1. γ-TeO2 (space group P2_12_12_1): HSE06@PBE calculated band-gap energy 4.06 eV [experimental value: TeO2 (amorphous): optical gap 3.79 eV (UV optical absorption)]
2. Ga6P5As (space group P3m1), +1% biaxial strain in the (0001) plane: HSE06@PBE calculated lowest direct bandgap 1.512 eV
3. Sn3GeO8 (space group I-42m), on the lattice of Zr3GeO8: HSE06@PBE calculated band-gap energy 2.21 eV
4. ZnFeO2 (space group C2/m), on the lattice of FeNiO2: LDA maximum local spin moment 3.319 μ_B
5. GaAgSSe (space group R3m): rev-vdW-DF2 DOS within ~0.2 eV of EF 0.386 states/eV per atom
6. 4H-C, +1.6% uniaxial strain along [0001], other dimensions held: PBEsol calculated lowest direct bandgap 5.011 eV [experimental value: unstrained C (diamond, Fd-3m): smallest direct gap 7.12 eV (onset of direct absorption, natural diamond, optical absorption)]
7. In2Hf2O7 (space group C2/m), at 5 GPa: PBE (remark: doubtful) harmonic mean of the directional hole effective masses 2.285 m_0
8. Hf5SnN8 (space group R-3m): MACE-MPA-0 (machine-learned potential) second-order elastic constant C44 61.25 GPa, νH 0.319, longitudinal sound velocity vl (polycrystalline) 5.196 km s⁻¹, polycrystalline shear wave velocity 2.679 km s⁻¹, θD^el 377.6 K
9. TaNbC2 (space group C2/m): r2SCAN volume 11.2 Å³/atom
10. Al7Pt3 (space group Im-3m): LDA volume 16.4 Å³/atom
11. LuBaLiTeO6 (space group F-43m): PBE D_calc 7.178 g/cc, mean nearest-neighbour (NN) spacing 2.119 Å, a 7.949 Å, mean bond length between the Lu site and its 12 nearest neighbours 2.811 Å
12. AlInO3 (space group R3c), +2% uniaxial strain along [1-100], other dimensions held: HSE06@PBE calculated lowest direct bandgap 3.934 eV